First-principles data

## clean Mo(110), surface Mo atom (bonded to 10 Mo, and to F and C of the adsorbate; level with the adsorbate-free surface's top heavy atom) beside intact adsorbed hexafluorobutadiene, surface coverage 0.89 nm⁻²
r2SCAN+rVV10 results
remark: at best metastable, as a reacted form is lower
shortest bond length Mo-Mo: 2.66 Å
longest bond length Mo-Mo: 3.17 Å
bond length Mo-F (to the adsorbate): 2.34 Å
bond length Mo-C (to the adsorbate): 2.69 Å